{"formula": "Ba2O6TiZr", "sg": "P4/mmm", "xc": "PBEsol", "volume [Å^3/atom]": 13.6}